DFT (LDA) predicts that ZrSPo (Pnma) ([100] axis strained uniaxially by +2%) has a volume of 26.2 Å³ per atom.

GFN1-xTB (tight binding) gives GeSi5 (P-3m1) a volume of 22.3 Å³ per atom.